Sr2IrO5 (space group P21/c)
functional: HSE06 hybrid DFT
calculated electronic band gap: 2.1 eV

orthorhombic Li3Mo2NiO8ScV (space group C222)
functional: r²SCAN+U
calculated electronic band gap: 2.0 eV